DFT-HSE06 predicts that Ga6AlP5As2 in R3m, #160 has a computed direct band gap of 2.116 eV and a hole effective mass (harmonic mean over directions) of 0.259 m_e.

DFT-HSE06 predicts that aluminum tantalate in I41/a, #88 has a computed direct band gap of 5.333 eV.

DD-r2SCANH predicts that Li2GaRhO4 in P2/m, #10 (in the Li2InRhO4 lattice) has a computed direct band gap of 4.012 eV.

DD-RSH-CAM predicts that magnesium sesquicarbide in C2/m, #12 ([001] axis strained by +3.6%, remaining dimensions unchanged) has a computed direct band gap of 3.086 eV.